Computed values

Within PET-OMat-S (machine-learned potential), Tl3BiTe4 (I4/mmm, No. 139) (remark: without LO-TO splitting) is found to have a highest zone-center phonon frequency of 92 cm-1.
CdHgSeTe (Pmm2) was studied in PBEsol (remark: without LO-TO splitting), where its highest zone-center phonon frequency equals 170 cm-1.
Within PBEsol, ScZr3O (Pm-3m, No. 221) (remark: without LO-TO splitting) is found to have a highest zone-center phonon frequency of 472 cm-1.
Sn2Ge5Si (P3m1, No. 156) was studied in r²SCAN (remark: without LO-TO splitting), where its highest zone-center phonon frequency equals 379 cm-1.